Simulation summary

Calculations on BiCuMo2O8 in P1 with r2SCAN yield a Mo 4d electron count per atom (filled states) of 3.4, a molybdenum 4d band centre (filled states only, valence band top at zero) of -5.98 eV, an O 2p electron count per atom (filled states) of 4.8 and an oxygen 2p band centre (filled states only, valence band top at zero) of -4.52 eV.
With r2SCAN, we obtain for Sc3Ta2C4 in C2/m a second-order elastic constant C11 of 280 GPa, a second-order elastic constant C12 of 88.9 GPa, a second-order elastic constant C13 of 81.7 GPa, a second-order elastic constant C22 of 368 GPa, a second-order elastic constant C23 of 79.2 GPa and a second-order elastic constant C33 of 374 GPa.
With r2SCAN, we obtain for ZrNb2Ru3 in Cmmm a Zr 4d projected DOS at the Fermi level (states/eV per Zr atom) of 0.34, a Nb 4d projected DOS at the Fermi level (states/eV per Nb atom) of 1.27 and a Ru 4d projected DOS at the Fermi level (states/eV per Ru atom) of 0.82.
Calculations on LaIn8 in I4/mmm with r2SCAN (remark: elastically unstable) yield a volumetric mass density of 7.32 g/cm³.
Calculations on ScZnGe2 in I4/mmm with r2SCAN yield a second-order elastic constant C11 of 168 GPa, a second-order elastic constant C12 of 48.6 GPa, a second-order elastic constant C13 of 62.1 GPa, a second-order elastic constant C33 of 111 GPa, a second-order elastic constant C44 of 45.0 GPa and a second-order elastic constant C66 of 62.0 GPa.
Calculations on TiCo2Ga5 in I4/mmm with r2SCAN yield a Ti 3d electron count per atom (filled states) of 3.1, a mean energy of the filled titanium 3d states measured from the Fermi level of -1.82 eV, a Co 3d electron count per atom (filled states) of 8.0, a mean energy of the filled cobalt 3d states measured from the Fermi level of -1.68 eV, a Ga 4s electron count per atom (filled states) of 1.0 and a mean energy of the filled gallium 4s states measured from the Fermi level of -7.09 eV.
With r2SCAN, we obtain for Pt2CuB2 in I4/mmm an unscreened intraband plasma energy of 5.59 eV, a lowest unscreened intraband plasma energy over electric-field directions of 3.36 eV, an energy of the lowest plasmon mode of 19.01 eV, a solar absorptance of an opaque sample of 46 %, a fraction of daylight transmitted by a 10-nm-thick film of 21 % and a bandwidth of hyperbolic dispersion of 0.26 eV.
Calculations on Ta4FeGe in P4/mcc with r2SCAN yield a N(E_F) with SOC of 0.61 per eV per atom.
With r2SCAN, we obtain for Hf3TaSb in C2/m an electric field gradient V_zz at Ta of 16.2 ×10²¹ V/m², a quadrupole asymmetry parameter for tantalum of 0.08, a Ta quadrupolar coupling constant C_Q (absolute value) of 1243 MHz, a highest Ta NQR frequency of 266 MHz, an electric field gradient V_zz at Sb of 10.6 ×10²¹ V/m² and a quadrupole asymmetry parameter for antimony of 0.10.
With r2SCAN+rVV10, we obtain for Lu2CBr2 in P-3m1 an n-type DOS effective mass of 1.5 mₑ, an effective DOS N_c (T = 300 K) of 4.8e+19 cm^-3, a splitting between the lowest and second-lowest conduction bands of 3.54 eV, a hole mass of 1.6 mₑ, a m_dh* of 3.2 mₑ and an effective density of states for holes at T = 300 K of 1.4e+20 cm^-3.
With HSE06, we obtain for AcCoF6 in C2/m a maximum magnitude of the atomic-sphere moment μ(Co) of 3.18 μB and a maximum magnitude of the atomic-sphere moment μ(F) of 0.13 μB.
With r2SCAN+U, we obtain for FeSbF4 in C2/m a mean Fe Bader volume of 11.2 Å3, a mean Sb Bader volume of 21.5 Å3 and a mean F Bader volume of 15.3 Å3.
Calculations on Ti2Nb5Ru in Pbam with r2SCAN yield a plasma energy ħω_p of 5.15 eV, an rms band velocity at the Fermi level of 3.79 ×10⁵ m/s, an interconnect figure of merit ρλ of 7.39 ×10⁻¹⁶ Ω m², a lowest Drude plasma frequency of 3.88 eV, a plasma frequency along the direction where it is highest of 6.09 eV and a resistivity–mean free path product along the best axis of 5.16 ×10⁻¹⁶ Ω m².
With r2SCAN+rVV10, we obtain for BaGa2GeSe6 in P1 an n-type DOS effective mass of 2.9 mₑ, an effective DOS N_c (T = 300 K) of 1.2e+20 cm^-3, a splitting between the lowest and second-lowest conduction bands of 0.49 eV, a hole mass of 1.1 mₑ, a m_dh* of 2.7 mₑ and an effective density of states for holes at T = 300 K of 1.1e+20 cm^-3.
With r2SCAN+U, we obtain for γ-Ti3O5 a second-order elastic constant C46 of -4.0 GPa.
With r2SCAN, we obtain for Fe3Rh4Zn in R-3m a bulk modulus K of 212 GPa.